Calculated properties

According to r2SCAN, NaB15 (I212121) has an electrons per atom (filled shells, B 2p) of 2.4 and a band centre from the valence band top (filled shells, B 2p) of -5.22 eV.
At the r2SCAN level, LaAg3Ga3 (P2_1/m) shows an electrons per atom (filled shells, Ga 4s) of 1.2, a band centre from the Fermi level (filled shells, Ga 4s) of -6.50 eV, an electrons per atom (filled shells, Ga 4p) of 2.3 and a band centre from the Fermi level (filled shells, Ga 4p) of -2.96 eV.